{"compound": "clean rutile TiO2(110)", "system": "surface Ti atom (bonded to 5 O, and to Cl of the adsorbate; 1.0 Å below the adsorbate-free surface's top heavy atom) beside reacted SiMe3Cl (split into C3H9Si (on O) and Cl (on Ti)), adsorbed at an areal density of 0.87/nm²", "method": "HSE06 ΔSCF on r2SCAN+rVV10 geometries", "remark": "its lab check passed, but had no case like this; other products may be lower; less sure, as electrons probably drifted into a level that the hole pulls down; less sure for a transition metal in a compound", "Ti 2p3/2 core-level shift with respect to the substrate line [eV]": 0.17}
{"compound": "bare TiN(100)", "system": "surface Ti atom (bonded to 5 N, and to O of the adsorbate; level with the adsorbate-free surface's top heavy atom; one of 2 alike) beside reacted BuPO3H2 (split into C4H10O3P (on Ti) and H (on Ti)), coverage 0.56 per nm²", "method": "RPBE ΔSCF on r2SCAN+rVV10 geometries", "remark": "its lab check passed, but had no case like this; other products may be lower", "Ti 2p3/2 core-level shift with respect to the substrate line [eV]": 0.46}
{"compound": "bare C54-TiSi2(001)", "system": "surface Ti atom (bonded to H and 8 Si, and to Si of the adsorbate; level with the adsorbate-free surface's top heavy atom; one of 2 alike) beside intact adsorbed SiH3, coverage 0.64 per nm²", "method": "PBEsol ΔSCF on r2SCAN+rVV10 geometries", "remark": "its lab check passed, but had no case like this; the thin slab distorts; the surface is metastable, as it has a lower form", "Ti 2p3/2 core-level shift with respect to the substrate line [eV]": 0.50}
{"compound": "hydroxylated (010) surface of β-Ga2O3 with OH densities of 5.8 nm⁻² (terminal) and 5.8 nm⁻² (bridging)", "system": "Ti atom (in C6H18N3Ti; bonded to 3 N, and to 3 O of the surface) of the adsorbed product of the step O-H* + Ti(NMe2)4 → O-Ti(NMe2)3* + HNMe2, adsorbed at an areal density of 0.73/nm²", "method": "r2SCAN ΔSCF on r2SCAN+rVV10 geometries", "remark": "not checked against measurements; the product may have lower forms; less sure for a transition metal in a compound", "core-level Ti 2p3/2 binding-energy shift (relative to Ti bonded to 4 N in gaseous Ti(NMe2)4) [eV]": 1.05, "initial-state part of the Ti 2p3/2 shift (relative to Ti bonded to 4 N in gaseous Ti(NMe2)4) [eV]": 1.97, "final-state (screening) part of the Ti 2p3/2 shift (relative to Ti bonded to 4 N in gaseous Ti(NMe2)4) [eV]": -0.92}
{"compound": "adsorbate-free Mo (110) facet", "system": "Ti atom (bonded to 4 Br, and to 4 Mo of the surface) of intact adsorbed TiBr4, adsorbed at an areal density of 0.89/nm²", "method": "PBEsol ΔSCF on r2SCAN+rVV10 geometries", "remark": "not checked against measurements; partly dissociated, with a bond stretched by over 18%; at best metastable, as a reacted form is lower; less sure for a transition metal in a compound", "Ti 2p3/2 BE shift from Ti with 4 bonded Br neighbors in TiBr4 vapor (WF of the adsorbate-free surface added) [eV]": -5.06}
{"compound": "zinc-blende ZnS(110) with as many H2S as top-layer Zn, one in three dissociated to SH and H", "system": "Ti atom (in Cl3Ti; bonded to 3 Cl, and to S of the surface) of the adsorbed product of the step S-H* + TiCl4 → S-TiCl3* + HCl, adsorbed at an areal density of 0.82/nm²", "method": "r2SCAN ΔSCF on r2SCAN+rVV10 geometries", "remark": "not checked against measurements; the surface is metastable, as it has a lower form; the product may have lower forms; less sure, as electrons probably drifted into a level that the hole pulls down; less sure for a transition metal in a compound", "ΔBE(Ti 2p3/2) vs. gas-phase TiCl4 (reference Ti bonded to 4 Cl) [eV]": -3.21, "Ti 2p3/2 final-state shift (screening part only) vs. Ti bonded to 4 Cl in TiCl4(g) [eV]": -1.99}
{"compound": "adsorbate-free Ir (111) facet", "system": "Ti atom (in Cl3Ti; bonded to 3 Cl, and to 3 Ir of the surface) of the adsorbed product of the step TiCl4 → TiCl3* + Cl*, adsorbed at an areal density of 0.98/nm²", "method": "RPBE ΔSCF on r2SCAN+rVV10 geometries", "remark": "not checked against measurements; the product may have lower forms; less sure for a transition metal in a compound", "Ti 2p3/2 BE shift from Ti with 4 bonded Cl neighbors in TiCl4 vapor (WF of the adsorbate-free surface added) [eV]": -4.16}
{"compound": "adsorbate-free Al (111) facet", "system": "Ti atom (bonded to 4 N, and to 2 Al of the surface) of intact adsorbed Ti(NMe2)4, adsorbed at an areal density of 0.91/nm²", "method": "PBEsol ΔSCF on r2SCAN+rVV10 geometries", "remark": "not checked against measurements; partly dissociated, with a bond stretched by over 18%; less sure for a transition metal in a compound", "core-level Ti 2p3/2 binding-energy shift (relative to Ti bonded to 4 N in gaseous Ti(NMe2)4, after adding the adsorbate-free surface's work function) [eV]": -1.13}
{"compound": "bare Rh(111)", "system": "Ti atom (bonded to 4 O, and to Rh of the surface) of intact adsorbed Ti(OMe)4, coverage 1.01 per nm²", "method": "r2SCAN ΔSCF on r2SCAN+rVV10 geometries", "remark": "not checked against measurements; less sure for a transition metal in a compound", "core-level Ti 2p3/2 binding-energy shift (relative to Ti bonded to 4 O in gaseous Ti(OMe)4, after adding the adsorbate-free surface's work function) [eV]": -2.09, "initial-state part of the Ti 2p3/2 shift (relative to Ti bonded to 4 O in gaseous Ti(OMe)4, after adding the adsorbate-free surface's work function) [eV]": 1.08, "final-state (screening) part of the Ti 2p3/2 shift (relative to Ti bonded to 4 O in gaseous Ti(OMe)4, after adding the adsorbate-free surface's work function) [eV]": -3.17}